Compound & Space group & Functional & Net magnetic moment [μB per atom] \\
\hline
LuAu$_{3}$ & Pmmn, No. 59 & DFT-r2SCAN & 0.00 \\
LiSc4Ru2Al & P4/mmm & DFT-r2SCAN & 0.00 \\